Q: What does LAK on r²SCAN geometries give for an O atom (bonded to 3 In; 3.18 Å from the defect) at interstitial H (charge -1; as H on metal; nearest metals In at 1.7 Å, In at 2.0 Å, In at 3.0 Å, In at 3.1 Å and In at 3.1 Å) in In2O3 in the amorphous phase (remark: such values missed their lab check; a learned potential made the glass; usually not the lowest form at this charge; includes a lasting rearrangement of the glass)?
A: The NQCC C_Q for ¹⁷O is 5.53 MHz.

Task: estimate the ωB97M-V//PBE0-D3(BJ) result for gaseous [Mo(NH2)4]2 (remark: spin-contaminated).
Answer: electronic ground-state spin multiplicity 1

Q: What does RPBE//rev-vdW-DF2 give for the Ni(CH3C(O)CC(CH3)O) adsorbate on the NiAl(110) slab with a terminating layer of Al and Ni (remark: the same calculation in rev-vdW-DF2 missed its lab check)?
A: The ΔE_form (ref. Ni(s), CH4(g), H2O(g), H2(g)) is 6.98 eV.

Task: estimate the ωB97M-V//ωB97X-D3(BJ) result for the gas-phase dissociative electron attachment e⁻ + TaCl2(OMe) → TaCl(OMe)⁻ + Cl (remark: not checked against measurements; spin-contaminated; a ground state's spin is unsure).
Answer: thermochemical threshold at 0 K 3.86 eV

Task: estimate the PBEsol (partly with r²SCAN force constants) + T-matrix and Boltzmann transport result for Zn_{i} in 3C-silicon carbide (defect charge +2, carrier-phonon scattering not included) (remark: the same calculation in r2SCAN missed its lab check on dopants that give free carriers; the defect's scattering is probably a little low; may not be converged in the phonon mesh).
Answer: 300 K lattice thermal conductivity at a defect density of 1E17 cm-3 480 W/m-K, lattice thermal conductivity at 300 K for a defect concentration of 1 × 10¹⁸ cm⁻³ 457 W/m-K, lattice heat conductivity for 1 × 10¹⁹ defects per cubic centimeter at 300 K 359 W/m-K and lattice heat conductivity for 1 × 10²⁰ defects per cubic centimetre at 300 K 189 W/m-K

Q: What does PBEsol on HSE06+D3(BJ) geometries give for the model's 16 W atoms bonded to six Se in the monolayer WSe2 in a stack of a-HfO2 on monolayer WSe2 (remark: atoms' shifts narrowly missed their lab check; one small model of the interface)?
A: The mean initial-state W 4f binding-energy shift (relative to the mean line inside the monolayer WSe2) is 0.00 eV, the lowest initial-state W 4f binding-energy shift (relative to the mean line inside the monolayer WSe2) is -0.08 eV and the highest initial-state W 4f binding-energy shift (relative to the mean line inside the monolayer WSe2) is 0.09 eV.

Q: What does HSE06 give for Si_{N} in wurtzite gallium nitride (total spin moment of 1 μB in the +4 charge state and 0 μB in the +3 charge state, with a metastable structure in the +4 charge state) (remark: it has rearranged away from the named sites; one charge is never the lowest (negative U); the same atoms are lower as another defect; an unsure charge correction; such values missed their lab check)?
A: The Franck–Condon energy EFC in final charge state +4, from the ground-state geometry of initial charge state +3 is 0.64 eV, the Huang–Rhys factor for lattice relaxation after the charge-state change +3 → +4, evaluated in charge state +4 is 22, the ħω_eff, charge state q = +4, along the +4/+3 configuration coordinate is 25 meV, the Franck–Condon energy EFC in final charge state +3, from the ground-state geometry of initial charge state +4 is 0.67 eV, the Huang–Rhys factor for lattice relaxation after the charge-state change +4 → +3, evaluated in charge state +3 is 22 and the ħω_eff, charge state q = +3, along the +4/+3 configuration coordinate is 26 meV.

Q: What does ωB97M(2)//PBE0-D3(BJ) give for the gas-phase reaction AlH2Br → AlH + HBr (remark: the same calculation in ωB97M-V missed its lab check)?
A: The enthalpy of reaction at 298 K is 272.9 kJ mol⁻¹.

Task: estimate the r²SCAN on r²SCAN+rVV10 geometries result for a C atom (bonded to H and 2 C; one of 5 alike) of intact adsorbed benzaldehyde on O-terminated TiN(111) (1 ML of O on the sites of the next N layer, with H on one third of the O atoms) (θ = 1.08 nm⁻²) (remark: an idealized termination; a bond of the surface opens).
Answer: ground-state Bader charge of C -0.12 e, Bader atomic charge q(C) in the core-hole final state, hole charge counted -1.25 e, Bader electrons gained by the adsorbate upon core-hole creation (overestimates the charge transfer) 0.67 and CLS_max − CLS_min for C 1s over like atoms (initial state) 0.23 eV

Q: What does r²SCAN + defect scattering theory give for off-center O on Al's site in ruthenium aluminide (space group Pm-3m) (remark: not checked against measurements; it's magnetic in only some functionals)?
A: The residual resistivity increase per at.% of defects, dilute limit is 8.09 μΩ cm per at.%.

Task: estimate the CCSD(T)//ωB97X-D3(BJ) result for the reaction AlH2(CF3)(g) + e⁻ → AlH2⁺(g) + CF3(g) + 2e⁻ (remark: not checked against measurements).
Answer: thermochemical threshold at 0 K 10.52 eV

Task: estimate the HSE06 on r²SCAN geometries result for a Zn atom (bonded to 4 O; to 5 O without the defect; 2.58 Å from the defect) at an O vacancy (charge +2; the missing O was bonded to 1 In and 3 Zn; nearest metals Zn at 2.0 Å, Zn at 2.1 Å, In at 2.3 Å, Zn at 2.6 Å and In at 3.2 Å) in InGaZnO4 in the amorphous phase (remark: such values missed their lab check; a learned potential made the glass).
Answer: ⁶⁷Zn quadrupolar coupling constant C_Q -15.7 MHz